Computed values

At the DD-RSH-CAM level, a Ca_In center in GaInZnO₄ (space group R3m) shows a r_min(Ca–O), charge state q = +1 of 2.20 Å, a Ca off-site displacement, q = +1 of 0.33 Å, a r_min(Ca–O), charge state q = 0 of 2.21 Å, a Ca off-site displacement, q = 0 of 0.16 Å, a r_min(Ca–O), charge state q = -1 of 2.31 Å and a Ca off-site displacement, q = -1 of 0.01 Å.
According to r2SCAN, Ca on Sn's site in Zn2SnO4 (space group P4122) (remark: this charge state isn't settled) has a r_min(Ca–O), charge state q = +1 of 2.20 Å and a Ca off-site displacement, q = +1 of 0.30 Å.
At the DD-RSH-CAM level, a Ca_Zr center in baddeleyite (ZrO₂) (remark: this charge state isn't settled) shows a r_min(Ca–O), charge state q = -2 of 2.21 Å and a Ca off-site displacement, q = -2 of 0.07 Å.